DFT results

At the GGA-PBEsol level, Fe3Pd2 (space group I4/mmm, no. 139) shows a computed E_gap of 0.00 eV.
According to GGA-PBEsol, Zr4InSnN2 (space group P-6m2, no. 187) has a resistivity ρ at 300 K of 25.0 μΩ·cm.
According to MACE-MPA-0 (machine-learned potential), LaCo2B2 (space group I4/mmm, no. 139) (-2% biaxial strain in the (001) plane) has a softest optical mode frequency at q = 0 (negative if unstable) of 128.1 cm-1.
According to HISS, CuTlO2 (space group R-3m, no. 166) has a cell volume per atom of 14.7 Å3/atom.
According to LDA, IrRhPt10 (space group C2/m, no. 12) has a N(E) within ~0.4 eV of EF of 1.464 states/eV per atom and an excess enthalpy over a mechanical mixture of Cmmm RhPt5 and Cmmm IrPt5 of -1.490 meV/atom.
At the GGA-PBEsol level, ordered Mg1.5Cd0.5Cu (space group P4/mmm, no. 123) shows a bulk resistivity × MFP, basal plane of 9.171 10⁻¹⁶ Ω m², a product of resistivity and electron mean free path along the c direction of 8.994 10⁻¹⁶ Ω m² and a Poisson's ratio from the Hill-averaged bulk and shear moduli of 0.307.
According to optB88-vdW, Ga5N4Sb (space group I-4m2, no. 119) (remark: doubtful) has a N(E) within ~0.2 eV of EF of 0.199 states/eV per atom.
At the r²SCAN level, RhAsSe (space group P213) (at 10 GPa) shows a softest optical mode frequency at q = 0 (negative if unstable) of 134.3 cm-1, a one-third of the trace of the high-frequency dielectric tensor of 17.64, a long-wavelength index of refraction (isotropic average) of 4.200 and a refractive index difference ne − no of 0.000.